Relaxed structures from a DFT study of these cases:
- C on O's site with added H near the interface of amorphous HfO2 on amorphous In2O3
- C on O's site near the interface of amorphous HfO2 on amorphous In2O3

They can include metastable forms and reference structures, such as a clean host or a free molecule. Learned potentials proposed many of the starting structures, and made any amorphous part.

A periodic cell (CHHf40In52O157, charge +7), relaxed in r2SCAN:
251
Lattice="11 0 0 0 11 0 0 0 26.2338" pbc="T T T"
O 7.724 3.736 0.045
O 10.876 9.465 -0.002
In 2.035 5.481 0.327
O 9.536 6.977 0.262
Hf 7.787 8.107 0.266
O 5.833 9.428 0.302
O 10.934 4.507 0.381
Hf 5.854 5.317 0.384
O 4.103 6.282 0.433
In 9.761 0.156 0.644
O 1.111 0.844 0.596
O 7.741 0.969 0.745
In 4.155 8.264 0.974
O 2.732 3.583 1.092
O 2.465 9.515 1.185
In 5.856 0.265 1.485
In 0.751 2.844 1.56
O 6.875 6.922 1.635
O 8.582 9.474 1.595
O 3.876 1.183 1.655
In 0.527 8.487 1.765
O 9.959 1.79 1.999
In 10.15 5.649 1.996
O 1.729 6.785 1.993
In 8.03 2.792 2.082
O 5.543 4.615 2.26
In 2.207 0.202 2.482
O 6.177 1.994 2.675
In 4.25 3.021 2.774
O 8.552 4.675 2.944
O 0.588 4.486 2.997
O 4.479 7.712 3.048
O 10.236 7.445 3.114
O 0.461 10.088 3.207
In 6.862 5.842 3.38
In 7.853 9.118 3.449
O 5.969 10.199 3.413
O 1.43 1.907 3.474
In 2.953 6.394 3.547
In 10.34 1.254 4.03
O 8.361 2.07 4.123
O 3.362 4.548 4.394
O 7.886 7.381 4.536
O 3.009 10.533 4.506
In 6.536 1.022 4.611
In 4.572 9.069 4.648
O 4.515 2.128 4.698
In 1.329 3.728 4.766
O 8.161 10.53 4.935
In 10.197 6.848 5.054
In 1.2 9.568 5.147
O 2.581 7.81 5.194
O 6.549 4.984 5.28
O 10.505 2.923 5.433
In 8.486 3.585 5.593
O 10.918 0.21 5.754
In 4.965 3.792 5.924
O 0.825 5.643 5.871
In 3.369 1.001 6.044
O 9.06 5.585 6.25
O 5.361 7.916 6.215
O 6.792 2.458 6.269
O 10.721 8.53 6.295
In 7.125 6.683 6.424
O 5.303 10.862 6.427
O 1.905 2.569 6.547
In 9.192 10.014 6.558
In 2.595 6.515 6.83
O 2.25 10.367 7.163
In 0.017 1.74 7.281
O 4.186 5.189 7.364
O 4.265 2.267 7.539
O 7.921 8.454 7.482
In 10.591 5.031 7.627
O 9.426 3.184 7.713
In 5.894 9.276 7.752
In 6.119 1.428 7.925
C 2.658 9.658 8.159
O 2.157 8.443 8.262
O 10.079 10.936 8.28
In 2.816 3.475 8.406
O 1.669 5.278 8.354
O 7.336 5.688 8.484
O 10.454 6.977 8.694
In 0.025 8.995 8.65
O 6.905 10.796 8.915
O 3.425 10.147 9.045
O 5.312 7.79 9.111
O 1.299 2.094 9.2
O 6.416 2.991 9.247
In 5.354 5.556 9.207
In 8.383 7.386 9.272
In 8.338 3.747 9.467
O 10.289 4.589 9.847
In 8.582 0.045 10.145
O 3.968 4.149 10.085
In 0.944 6.09 10.11
O 9.482 9.113 10.104
In 2.331 0.665 10.396
O 9.236 1.976 10.607
O 1.12 9.865 10.597
In 0.175 2.966 10.951
H 0.292 10.224 10.953
In 5.415 2.782 11.1
O 2.841 7.225 11.054
O 7.524 7.515 11.14
In 4.956 8.095 11.091
O 3.925 1.333 11.414
O 7.385 4.213 11.391
O 5.329 6.051 11.365
O 1.455 4.687 11.619
O 0.016 7.107 11.621
O 6.72 1.352 11.934
In 3.45 5.298 11.964
O 1.237 1.51 12.051
In 9.214 8.272 12.151
In 1.568 8.357 12.282
O 8.487 10.308 12.27
In 8.253 2.693 12.508
In 7.15 5.942 12.552
O 10.202 3.54 12.839
O 5.529 8.899 12.896
O 4.503 3.639 12.964
In 10.788 5.484 13.042
In 6.524 10.688 13.11
In 2.897 2.263 13.156
O 8.996 6.557 13.384
O 10.877 8.962 13.439
O 3.019 8.959 13.55
In 9.818 10.721 13.886
O 3.647 6.026 13.98
O 9.112 1.63 14.079
O 1.533 3.746 14.219
O 7.101 3.514 14.259
O 6.168 6.196 14.397
O 3.717 0.955 14.546
O 0.547 0.602 14.643
Hf 10.99 2.594 14.705
O 0.609 6.388 14.725
Hf 4.477 7.928 14.682
In 2.246 10.443 14.8
Hf 5.286 4.29 14.856
O 8.77 9.147 14.891
O 6.816 0.375 15.088
Hf 2.284 5.443 15.48
Hf 10.45 8.008 15.452
Hf 7.844 2.239 15.712
O 9.608 3.646 15.717
O 6.134 8.468 15.657
O 1.199 8.899 15.744
O 3.521 3.837 15.864
O 3.799 9.714 16.109
O 3.301 7.109 16.233
Hf 4.857 0.599 16.269
O 5.82 2.578 16.315
O 9.143 6.507 16.291
Hf 7.103 6.888 16.391
O 9.157 0.798 16.51
O 0.825 2.227 16.607
O 5.733 5.33 16.637
Hf 8.008 10.057 16.581
O 10.042 9.416 17.066
O 1.625 4.965 17.319
Hf 9.29 4.74 17.381
Hf 2.355 8.542 17.39
O 6.234 10.755 17.494
Hf 10.982 0.687 17.622
O 3.564 1.16 17.638
O 7.973 3.193 17.567
Hf 2.479 3.063 17.686
O 7.652 8.364 17.689
Hf 6.178 3.991 18.04
O 0.655 7.444 17.979
O 1.471 10.354 17.984
O 7.565 5.64 18.244
O 4.313 3.469 18.529
O 10.547 4.452 18.819
O 8.46 10.345 18.858
O 1.423 1.655 19.017
Hf 10.07 8.606 18.971
O 9.982 1.599 19.098
O 3.221 9.056 19.191
Hf 6.533 9.688 19.186
Hf 1.179 5.814 19.303
Hf 2.898 0.141 19.441
O 5.797 7.868 19.406
O 3.098 6.302 19.464
O 2.078 3.894 19.626
O 8.99 7.242 19.891
O 4.962 10.788 19.912
O 6.085 4.448 20.086
Hf 0.183 2.946 20.19
Hf 7.098 6.402 20.224
O 10.532 9.992 20.307
Hf 8.886 0.592 20.506
Hf 4.071 3.67 20.529
O 0.438 7.504 20.502
Hf 3.992 7.635 20.505
O 7.201 1.822 20.655
O 3.642 1.714 20.829
O 7.173 10.254 21.106
O 0.272 4.941 21.175
O 8.413 5.125 21.249
O 1.943 10.743 21.255
O 9.564 2.477 21.429
O 5.443 6.62 21.476
Hf 5.619 0.804 21.562
Hf 9.869 6.533 21.812
Hf 0.857 9.101 21.762
Hf 7.451 3.512 21.892
O 1.093 2.463 22.001
O 3.19 4.727 21.967
O 7.774 7.576 22.014
O 2.747 8.083 22.025
O 5.368 2.873 22.181
O 9.324 0.11 22.438
O 10.015 8.497 22.626
Hf 2.519 1.101 22.826
O 4.271 10.919 22.754
Hf 8.072 9.521 22.922
Hf 1.331 4.448 22.972
O 6.46 4.821 23.223
O 0.706 6.501 23.152
Hf 10.261 1.76 23.333
Hf 6.396 6.852 23.379
O 6.8 0.389 23.568
O 8.275 2.934 23.641
Hf 4.449 4.401 23.625
O 6.173 8.889 23.648
O 3.016 2.827 23.832
O 9.283 6.215 23.843
O 4.474 6.483 23.845
O 1.149 9.029 23.85
O 0.863 0.584 23.874
O 10.847 3.617 24.026
Hf 2.603 7.336 23.987
O 2.508 5.214 24.488
Hf 5.066 10.349 24.557
Hf 10.489 7.777 24.683
O 8.644 8.931 24.809
O 3.197 0.447 24.884
O 3.505 8.914 25.046
O 9.359 1.145 25.06
Hf 7.41 1.782 25.117
In 9.322 4.589 25.138
O 6.827 6.623 25.375
O 5.013 3.838 25.504
Hf 1.711 10.231 25.472
O 1.268 7.27 25.65
O 5.514 1.089 25.664
In 3.613 2.216 25.928

A periodic cell (CHHf40In52O157, charge +7), relaxed in r2SCAN:
251
Lattice="11 0 0 0 11 0 0 0 26.2338" pbc="T T T"
O 7.706 3.757 0.05
O 9.432 6.865 0.163
Hf 7.636 8.103 0.192
O 5.761 9.353 0.319
Hf 5.87 5.269 0.372
In 2.03 5.488 0.353
O 4.115 6.237 0.387
In 9.677 0.113 0.592
O 1.081 0.816 0.553
O 10.921 4.497 0.551
O 7.694 0.998 0.726
In 4.045 8.187 1.022
O 2.652 3.575 1.097
O 2.457 9.564 1.168
In 0.69 2.72 1.398
In 5.86 0.211 1.495
O 8.5 9.476 1.457
O 6.919 6.804 1.563
O 3.858 1.181 1.662
In 0.544 8.501 1.748
O 1.94 6.945 1.95
O 9.921 1.724 2
In 9.946 5.723 1.968
In 7.99 2.777 2.082
O 5.487 4.579 2.257
In 2.192 0.227 2.489
O 6.147 1.952 2.691
In 4.229 2.979 2.814
O 8.469 4.667 2.964
O 10.058 7.6 3.031
O 4.538 7.617 3.105
O 0.482 10.118 3.203
O 1.382 2.049 3.351
In 6.718 5.857 3.391
In 8.155 9.036 3.396
O 6.138 10.161 3.401
O 0.482 5.173 3.47
In 2.917 6.351 3.622
In 10.258 1.093 4.043
O 8.336 2.08 4.107
O 3.351 4.467 4.387
O 7.574 7.434 4.472
O 3.06 10.507 4.467
In 6.588 0.962 4.609
In 4.713 9.094 4.583
O 4.526 2.097 4.755
In 1.317 3.673 4.794
In 10.594 6.58 4.831
O 8.52 10.55 4.776
In 1.301 9.506 5.135
O 6.605 4.951 5.33
O 2.668 7.724 5.272
O 10.512 2.799 5.397
In 8.523 3.579 5.56
O 0.079 0.152 5.779
In 4.981 3.788 5.945
O 10.801 8.344 6.004
In 3.43 0.925 6.095
O 0.956 5.458 6.079
O 9.23 5.569 6.093
O 5.394 10.694 6.228
O 6.839 2.411 6.279
O 5.445 7.814 6.258
In 7.413 6.64 6.392
In 9.396 9.848 6.48
O 1.927 2.478 6.634
H 4.906 7.055 6.558
In 2.544 6.466 6.978
O 2.345 10.301 7.215
In 0.013 1.704 7.287
O 4.371 5.38 7.308
O 7.985 8.492 7.403
O 4.318 2.245 7.577
O 9.473 3.21 7.724
In 10.592 5.085 7.703
In 5.975 9.333 7.787
In 6.216 1.542 8.006
C 2.889 9.47 8.048
O 2.235 8.333 8.215
O 10.115 10.902 8.258
O 7.546 5.657 8.444
In 2.788 3.325 8.54
O 1.758 5.176 8.487
O 10.544 7.069 8.698
O 3.922 9.755 8.698
In 0.167 9.092 8.904
O 6.949 10.88 8.92
O 5.806 7.72 9.127
In 5.522 5.427 9.2
O 6.407 3.168 9.28
In 8.337 7.454 9.284
O 1.238 2.088 9.379
In 8.406 3.79 9.508
O 10.322 4.66 9.888
In 8.681 0.074 10.116
O 3.994 4.157 10.085
In 1.01 6.121 10.137
O 9.431 9.112 10.088
O 1.303 9.832 10.51
O 9.248 2.017 10.618
In 2.056 0.673 10.739
O 2.964 7.267 11.029
In 5.109 8.04 11.035
In 0.152 3.054 11.054
In 5.354 2.808 11.15
O 7.63 7.503 11.239
O 5.443 6 11.339
O 7.481 4.249 11.427
O 3.714 1.514 11.474
O 0.12 7.167 11.634
O 1.516 4.717 11.666
O 6.645 1.362 11.909
In 3.524 5.392 11.977
In 9.312 8.355 12.141
In 1.648 8.516 12.145
O 8.526 10.399 12.223
O 1.04 1.589 12.424
In 8.223 2.661 12.515
In 7.302 5.952 12.613
O 5.496 8.924 12.842
O 10.138 3.655 12.872
O 4.511 3.724 13
In 10.907 5.547 13.076
In 6.579 10.657 13.09
In 2.865 2.425 13.29
O 10.954 9.067 13.394
O 9.165 6.707 13.485
O 2.982 9.173 13.51
In 9.872 10.768 13.862
O 3.651 6.205 13.973
O 9.135 1.644 14.08
O 7.078 3.37 14.249
O 1.495 3.865 14.238
O 6.354 6.009 14.438
O 3.602 1.023 14.608
Hf 10.966 2.653 14.68
Hf 4.353 8.117 14.681
O 0.616 6.374 14.833
O 8.725 9.217 14.765
In 2.126 10.503 14.844
Hf 5.351 4.237 14.886
O 6.772 0.374 15.058
O 0.395 0.607 15.068
Hf 10.349 7.969 15.346
Hf 2.341 5.509 15.514
O 6.121 8.452 15.508
Hf 7.843 2.19 15.747
O 9.562 3.639 15.711
O 1.123 8.875 15.729
O 3.512 3.84 15.823
O 3.758 9.75 16.069
Hf 4.817 0.633 16.261
O 5.811 2.576 16.341
O 9.048 6.494 16.271
O 3.311 7.185 16.271
Hf 7.009 6.851 16.365
Hf 7.945 9.989 16.515
O 9.081 0.739 16.557
O 0.796 2.447 16.621
O 5.653 5.312 16.677
O 9.882 9.182 17
Hf 9.257 4.757 17.372
O 1.726 5.049 17.37
Hf 2.258 8.56 17.379
Hf 10.999 0.81 17.501
O 6.207 10.783 17.466
O 3.516 1.165 17.631
O 7.962 3.195 17.578
O 7.429 8.362 17.646
Hf 2.475 3.116 17.696
O 1.353 10.382 17.948
O 0.668 7.452 18.049
Hf 6.167 3.982 18.071
O 7.527 5.633 18.246
O 4.304 3.456 18.549
O 10.552 4.48 18.789
O 8.451 10.274 18.85
O 1.397 1.688 18.979
Hf 10.065 8.63 18.971
O 9.961 1.599 19.06
O 3.126 9.072 19.187
Hf 6.495 9.699 19.15
Hf 1.177 5.829 19.337
Hf 2.844 0.16 19.432
O 5.74 7.902 19.446
O 2.052 3.896 19.65
O 3.1 6.27 19.559
O 8.965 7.261 19.849
O 4.906 10.795 19.89
O 6.058 4.455 20.102
Hf 0.144 2.957 20.169
Hf 7.06 6.428 20.2
O 10.495 10.006 20.34
Hf 8.867 0.581 20.467
Hf 4.033 3.692 20.541
O 0.409 7.51 20.541
Hf 3.952 7.675 20.521
O 7.164 1.822 20.628
O 3.59 1.724 20.827
O 7.129 10.265 21.087
O 0.224 4.938 21.185
O 8.371 5.14 21.222
O 1.903 10.759 21.249
O 9.525 2.485 21.403
Hf 5.579 0.804 21.538
O 5.393 6.606 21.462
Hf 9.829 6.538 21.789
Hf 0.812 9.119 21.773
Hf 7.41 3.518 21.862
O 1.03 2.473 22.015
O 3.129 4.703 21.999
O 7.724 7.593 21.976
O 2.707 8.104 22.048
O 5.326 2.865 22.173
O 9.269 0.127 22.423
O 9.968 8.499 22.623
O 4.235 10.915 22.742
Hf 2.479 1.107 22.817
Hf 8.029 9.527 22.9
Hf 1.277 4.441 22.994
O 6.409 4.81 23.203
O 0.663 6.486 23.169
Hf 10.209 1.773 23.311
Hf 6.34 6.84 23.328
O 6.755 0.381 23.561
O 8.229 2.928 23.618
Hf 4.404 4.392 23.634
O 6.142 8.876 23.66
O 0.814 0.571 23.849
O 9.231 6.208 23.79
O 4.418 6.475 23.817
O 2.97 2.819 23.852
O 1.093 9.007 23.858
Hf 2.553 7.32 23.988
O 10.805 3.615 24.104
O 2.464 5.201 24.51
Hf 5.007 10.326 24.544
Hf 10.432 7.768 24.668
O 8.608 8.924 24.793
O 3.155 0.443 24.867
O 9.303 1.138 25.037
O 3.445 8.899 25.039
Hf 7.353 1.778 25.084
In 9.279 4.649 25.16
O 6.764 6.584 25.315
Hf 1.676 10.22 25.445
O 5.016 3.774 25.491
O 5.477 1.027 25.677
O 1.203 7.242 25.672
In 3.6 2.199 25.933
O 10.845 9.442 26.223

A periodic cell (CHHf40In52O157, charge +7), relaxed in r2SCAN:
251
Lattice="11 0 0 0 11 0 0 0 26.2338" pbc="T T T"
O 7.729 3.719 0.057
O 9.521 6.895 0.215
Hf 7.789 8.051 0.245
In 2.038 5.423 0.299
O 5.834 9.366 0.275
O 10.963 4.435 0.405
Hf 5.851 5.276 0.386
O 4.089 6.218 0.437
In 9.77 0.152 0.636
O 1.088 0.808 0.614
O 7.752 0.968 0.744
In 4.133 8.22 0.925
O 2.765 3.509 1.106
O 2.446 9.478 1.18
In 5.907 0.163 1.481
O 8.568 9.454 1.545
O 3.893 1.056 1.645
In 0.766 2.797 1.622
O 6.852 6.861 1.607
In 0.507 8.482 1.753
O 1.651 6.736 1.939
In 10.216 5.616 1.989
O 9.954 1.748 2.059
In 8.04 2.783 2.093
O 5.539 4.548 2.28
In 2.186 0.166 2.498
O 6.205 1.885 2.697
In 4.323 2.884 2.677
O 8.588 4.683 2.94
O 0.702 4.485 3.035
O 10.175 7.432 3.041
O 4.411 7.658 2.993
O 0.492 10.051 3.224
In 6.875 5.84 3.371
In 7.942 9.116 3.44
O 6.02 10.132 3.429
O 1.431 1.869 3.513
In 2.835 6.393 3.526
In 10.275 1.181 4.096
O 8.335 2.162 4.16
O 7.873 7.397 4.535
In 6.606 1.02 4.639
In 4.556 9.002 4.579
O 4.398 2.317 4.685
O 3.029 10.52 4.683
In 1.322 3.683 4.841
O 8.397 10.615 4.805
O 3.211 4.895 4.921
In 10.12 6.806 4.986
O 2.551 7.803 5.149
In 1.179 9.515 5.187
O 6.503 5.095 5.267
O 10.492 2.878 5.462
In 8.507 3.647 5.634
O 10.976 0.198 5.818
In 4.962 3.892 5.949
O 0.705 5.618 5.866
In 3.456 1.029 6.072
O 10.602 8.479 6.093
O 5.391 8.03 6.222
O 5.567 0.085 6.292
O 6.773 2.628 6.295
O 9.001 5.624 6.297
In 7.092 6.745 6.449
In 9.237 9.979 6.546
O 1.895 2.488 6.633
In 2.654 6.304 6.664
In 10.972 1.751 7.328
O 4.317 5.167 7.521
O 7.894 8.528 7.508
O 1.694 9.857 7.521
O 4.267 2.236 7.612
O 9.429 3.249 7.748
In 10.593 5.133 7.65
In 5.925 9.458 7.679
In 6.191 1.576 7.945
C 2.814 9.303 7.916
O 2.846 8.041 8.144
O 3.803 10.081 8.059
O 9.948 0.043 8.293
O 1.696 5.21 8.314
In 2.784 3.404 8.483
O 7.387 5.77 8.533
O 10.604 7.164 8.67
H 4.34 7.839 8.812
In 0.122 9.231 8.86
O 6.836 10.921 8.98
O 5.283 7.873 9.132
O 1.214 2.135 9.348
In 5.485 5.251 9.311
In 8.496 7.431 9.258
O 6.384 3.14 9.359
In 8.396 3.839 9.504
O 10.321 4.744 9.84
In 1.075 6.185 10.048
In 8.587 0.135 10.128
O 9.429 9.18 10.088
O 3.9 4.042 10.191
O 1.389 9.78 10.461
O 9.222 2.07 10.629
In 2.003 0.687 10.669
In 0.132 3.108 11.019
In 5.248 2.633 11.147
O 2.968 7.222 11.072
O 7.516 7.594 11.139
In 5.152 8.004 11.199
O 7.607 4.374 11.409
O 5.414 5.954 11.373
O 3.717 1.283 11.535
O 1.47 4.771 11.616
O 0.092 7.202 11.553
O 6.675 1.374 11.94
In 3.484 5.32 12.014
In 9.287 8.395 12.095
In 1.642 8.505 12.146
O 8.515 10.41 12.233
O 1.029 1.62 12.351
In 8.213 2.748 12.509
In 7.29 6.011 12.609
O 10.156 3.684 12.875
O 4.495 3.626 12.991
In 10.868 5.598 12.991
O 5.568 8.908 12.973
In 6.596 10.683 13.131
In 2.854 2.332 13.297
O 9.129 6.759 13.42
O 10.948 9.067 13.387
O 3.013 9.015 13.554
In 9.875 10.789 13.853
O 9.121 1.672 14.05
O 3.748 6.049 14.036
O 7.076 3.488 14.245
O 1.529 3.824 14.22
O 6.323 6.155 14.439
O 3.625 0.963 14.618
Hf 10.974 2.654 14.663
O 0.623 6.389 14.746
Hf 4.436 8.045 14.754
O 8.739 9.235 14.788
In 2.172 10.434 14.839
Hf 5.303 4.327 14.858
O 0.451 0.601 14.979
O 6.786 0.403 15.083
Hf 10.383 8.003 15.338
Hf 2.304 5.478 15.503
Hf 7.841 2.243 15.715
O 9.584 3.662 15.695
O 6.152 8.49 15.676
O 1.16 8.837 15.722
O 3.517 3.841 15.848
O 3.795 9.71 16.085
Hf 4.845 0.622 16.273
O 5.819 2.589 16.327
O 9.114 6.513 16.265
O 3.3 7.141 16.271
Hf 7.079 6.873 16.412
O 9.097 0.795 16.52
Hf 7.984 10.039 16.536
O 0.8 2.401 16.609
O 5.687 5.341 16.661
O 9.987 9.345 16.982
O 1.673 5.021 17.346
Hf 9.291 4.752 17.367
Hf 2.271 8.528 17.397
Hf 0.007 0.756 17.491
O 6.216 10.742 17.481
O 3.567 1.175 17.648
O 7.978 3.207 17.561
Hf 2.481 3.097 17.686
O 7.66 8.36 17.699
O 1.455 10.394 17.887
Hf 6.175 3.992 18.042
O 0.632 7.452 18.034
O 7.559 5.637 18.237
O 4.313 3.48 18.531
O 10.555 4.451 18.799
O 8.453 10.329 18.836
Hf 9.992 8.609 18.918
O 1.42 1.663 18.971
O 9.993 1.57 19.054
O 3.142 9.057 19.19
Hf 6.526 9.671 19.162
Hf 1.172 5.815 19.332
Hf 2.872 0.142 19.416
O 5.777 7.852 19.376
O 3.093 6.288 19.505
O 2.072 3.885 19.636
O 8.976 7.223 19.879
O 4.934 10.747 19.9
O 6.08 4.439 20.091
Hf 0.172 2.927 20.16
Hf 7.082 6.394 20.223
O 10.508 9.952 20.284
Hf 8.895 0.573 20.468
Hf 4.063 3.657 20.527
O 0.422 7.463 20.536
Hf 3.982 7.654 20.494
O 7.192 1.796 20.631
O 3.633 1.695 20.808
O 7.163 10.232 21.087
O 0.251 4.909 21.174
O 8.403 5.102 21.226
O 1.913 10.739 21.235
O 9.555 2.456 21.402
Hf 5.607 0.778 21.535
O 5.426 6.629 21.47
Hf 0.831 9.082 21.737
Hf 9.855 6.509 21.795
Hf 7.443 3.487 21.869
O 1.076 2.438 21.99
O 3.178 4.696 21.975
O 7.764 7.551 22.002
O 2.736 8.078 22.02
O 5.36 2.843 22.167
O 9.319 0.089 22.413
O 10.003 8.475 22.62
O 4.263 10.901 22.741
Hf 2.501 1.07 22.809
Hf 8.063 9.501 22.902
Hf 1.312 4.415 22.96
O 0.697 6.465 23.149
O 6.444 4.799 23.194
Hf 10.246 1.74 23.314
Hf 6.379 6.828 23.365
O 6.796 0.358 23.564
O 8.258 2.904 23.626
Hf 4.443 4.366 23.62
O 6.157 8.864 23.622
O 3.019 2.783 23.827
O 9.273 6.181 23.822
O 4.46 6.449 23.843
O 1.139 9.005 23.835
O 0.851 0.566 23.873
O 10.83 3.593 24.029
Hf 2.588 7.303 23.963
O 2.5 5.169 24.478
Hf 5.062 10.319 24.537
Hf 10.482 7.743 24.658
O 8.621 8.883 24.789
O 3.187 0.401 24.876
O 9.349 1.115 25.044
O 3.494 8.875 25.038
Hf 7.404 1.756 25.104
In 9.326 4.585 25.154
O 6.802 6.579 25.361
O 5.025 3.786 25.497
Hf 1.696 10.193 25.458
O 1.262 7.232 25.624
O 5.518 1.039 25.672
In 3.617 2.161 25.903
O 10.857 9.435 26.212

A periodic cell (CHHf40In52O157, charge +7), relaxed in r2SCAN:
251
Lattice="11 0 0 0 11 0 0 0 26.2338" pbc="T T T"
O 7.698 3.711 0.023
In 1.928 5.471 0.255
O 9.494 6.961 0.267
Hf 7.714 8.101 0.26
O 5.79 9.406 0.295
Hf 5.769 5.334 0.388
O 10.88 4.446 0.511
O 3.989 6.255 0.52
In 9.694 0.143 0.597
O 1.057 0.778 0.575
O 7.705 0.959 0.72
In 4.071 8.275 0.952
O 2.623 3.585 1.058
O 2.355 9.488 1.184
In 0.708 2.699 1.424
In 5.855 0.233 1.496
O 6.807 6.914 1.636
O 8.607 9.442 1.565
O 3.848 1.18 1.661
In 0.295 8.561 1.797
O 1.355 6.77 1.886
O 9.916 1.753 1.999
In 10.096 5.721 2.012
In 7.994 2.798 2.078
O 5.55 4.545 2.232
In 2.21 0.158 2.51
O 6.164 1.95 2.699
In 4.239 2.979 2.82
O 8.5 4.707 2.892
O 4.181 7.7 3.02
O 0.397 10.142 3.237
O 9.902 7.553 3.256
O 1.4 1.971 3.355
In 6.759 5.803 3.391
In 2.696 6.281 3.387
O 6.095 10.144 3.371
O 0.502 4.985 3.515
In 8.058 8.947 3.479
In 10.263 1.076 4.033
O 8.357 2.081 4.109
O 3.363 4.476 4.24
O 3.045 10.436 4.483
In 6.614 0.928 4.608
O 6.935 7.574 4.583
In 4.759 8.979 4.559
O 4.55 2.078 4.761
In 1.416 3.572 4.83
O 8.413 10.505 4.824
In 10.872 6.522 4.865
O 1.898 7.527 4.988
In 1.226 9.531 5.171
O 6.724 4.874 5.328
O 10.563 2.729 5.411
In 8.611 3.541 5.607
O 10.964 0.09 5.814
In 5.123 3.67 5.977
In 3.484 0.85 6.099
O 9.335 5.601 6.056
O 1.123 5.318 6.153
O 10.542 8.346 6.192
O 6.907 2.349 6.321
O 5.452 10.731 6.264
In 7.482 6.564 6.372
O 4.484 7.935 6.384
O 1.983 2.415 6.606
In 9.189 9.985 6.626
In 2.856 6.558 6.815
H 10.578 7.828 7.061
O 2.285 10.305 7.177
In 0.069 1.694 7.307
O 7.786 8.45 7.343
O 4.34 5.019 7.378
O 4.323 2.102 7.634
O 9.543 3.251 7.711
In 10.714 5.106 7.718
In 5.707 9.181 7.711
In 6.212 1.404 8.008
C 2.773 9.492 8.067
O 2.097 8.38 8.233
O 10.073 10.964 8.319
In 2.886 3.455 8.41
O 7.541 5.653 8.427
O 1.92 5.379 8.478
O 10.461 7.202 8.542
O 3.781 9.804 8.756
O 6.927 10.727 8.903
O 5.73 7.644 9.14
In 0.115 9.194 9.08
In 5.535 5.365 9.213
O 1.319 2.176 9.321
O 6.464 3.089 9.259
In 8.221 7.516 9.258
In 8.452 3.8 9.466
O 10.398 4.734 9.845
O 4.014 4.107 10.128
In 1.142 6.232 10.106
O 9.313 9.161 10.094
In 8.53 0.136 10.216
O 9.301 2.05 10.599
O 1.291 9.933 10.611
In 2.162 0.751 10.651
In 0.217 3.108 11.006
In 5.388 2.75 11.115
O 3.007 7.298 11.117
In 5.154 8.015 11.089
O 7.573 7.54 11.242
O 7.545 4.277 11.372
O 5.465 5.967 11.368
O 3.852 1.375 11.527
O 0.128 7.273 11.516
O 1.534 4.811 11.661
O 6.767 1.322 11.811
In 3.558 5.366 12.001
In 9.295 8.365 12.133
In 1.664 8.565 12.191
O 1.143 1.671 12.334
O 8.524 10.381 12.29
In 8.285 2.708 12.484
In 7.327 5.939 12.601
O 10.198 3.682 12.844
O 5.529 8.921 12.902
O 4.558 3.679 12.985
In 10.938 5.596 13.001
In 6.561 10.688 13.098
In 2.927 2.386 13.285
O 9.187 6.687 13.416
O 10.942 9.038 13.429
O 3.013 9.117 13.581
In 9.864 10.756 13.912
O 9.168 1.665 14.044
O 3.8 6.106 14.041
O 7.092 3.408 14.201
O 1.554 3.855 14.231
O 6.45 6.054 14.463
O 3.663 1.004 14.617
Hf 0.007 2.667 14.651
Hf 4.413 8.1 14.733
O 0.678 6.414 14.752
O 8.747 9.177 14.821
Hf 5.36 4.303 14.866
In 2.187 10.502 14.886
O 0.453 0.617 14.979
O 6.801 0.395 15.058
Hf 10.42 7.993 15.372
Hf 2.357 5.496 15.502
O 6.149 8.468 15.627
Hf 7.868 2.233 15.702
O 9.598 3.66 15.679
O 1.179 8.877 15.74
O 3.546 3.846 15.84
O 3.809 9.747 16.104
Hf 4.861 0.647 16.276
O 5.844 2.602 16.321
O 9.135 6.514 16.282
O 3.315 7.178 16.274
Hf 7.084 6.866 16.39
O 9.11 0.782 16.508
Hf 7.988 10.027 16.537
O 0.815 2.41 16.606
O 5.688 5.348 16.675
O 9.996 9.358 17.006
O 1.701 5.04 17.34
Hf 9.299 4.752 17.354
Hf 2.282 8.544 17.405
Hf 0.013 0.769 17.494
O 7.988 3.209 17.548
O 6.229 10.759 17.473
O 3.571 1.195 17.644
Hf 2.491 3.114 17.68
O 7.63 8.366 17.687
O 1.461 10.414 17.899
Hf 6.191 4 18.05
O 0.634 7.462 18.02
O 7.571 5.639 18.243
O 4.324 3.492 18.533
O 10.568 4.462 18.781
O 8.448 10.332 18.843
Hf 10.004 8.626 18.935
O 9.988 1.584 19.048
O 1.42 1.685 18.971
O 3.148 9.081 19.2
Hf 6.52 9.691 19.16
Hf 1.171 5.832 19.32
Hf 2.872 0.166 19.42
O 5.773 7.873 19.393
O 3.088 6.314 19.497
O 2.074 3.905 19.632
O 8.96 7.253 19.887
O 4.934 10.78 19.895
O 6.08 4.46 20.097
Hf 0.169 2.945 20.15
Hf 7.074 6.415 20.223
O 10.501 9.986 20.294
Hf 8.884 0.593 20.467
Hf 4.055 3.679 20.524
O 0.404 7.499 20.517
Hf 3.977 7.671 20.496
O 7.179 1.819 20.63
O 3.624 1.72 20.811
O 7.15 10.255 21.087
O 0.236 4.932 21.156
O 8.395 5.13 21.24
O 1.905 10.766 21.235
O 9.548 2.479 21.39
Hf 5.595 0.802 21.54
O 5.412 6.638 21.481
Hf 0.819 9.114 21.735
Hf 9.844 6.539 21.795
Hf 7.426 3.514 21.865
O 1.06 2.471 21.993
O 3.163 4.723 21.97
O 7.748 7.575 22.012
O 2.724 8.104 22.01
O 5.348 2.869 22.169
O 9.294 0.12 22.418
O 9.98 8.506 22.623
O 4.24 10.929 22.745
Hf 2.483 1.099 22.82
Hf 1.291 4.446 22.945
Hf 8.035 9.531 22.905
O 0.672 6.493 23.11
O 6.431 4.819 23.209
Hf 10.229 1.771 23.305
Hf 6.367 6.85 23.373
O 6.766 0.385 23.555
O 8.252 2.928 23.612
Hf 4.422 4.392 23.615
O 6.127 8.888 23.628
O 3.007 2.809 23.83
O 9.257 6.209 23.845
O 1.121 9.035 23.818
O 0.826 0.592 23.863
O 4.448 6.471 23.874
Hf 2.569 7.331 23.944
O 10.829 3.623 24.062
O 2.471 5.204 24.456
Hf 5.032 10.352 24.541
Hf 10.447 7.786 24.655
O 8.576 8.914 24.799
O 3.16 0.431 24.893
O 9.325 1.156 25.037
O 3.469 8.897 25.046
Hf 7.374 1.79 25.099
In 9.279 4.59 25.146
O 6.78 6.606 25.376
O 4.97 3.841 25.508
Hf 1.676 10.199 25.458
O 1.228 7.255 25.562
O 5.485 1.081 25.663
In 3.598 2.211 25.926
O 10.817 9.453 26.178
